Q: What does MACE-MPA-0+D3(BJ) (machine-learned potential) give for In2TeSe in Cm?
A: The energy relative to the Cm ordering with 48% unlike pairs is 8.130 meV per atom.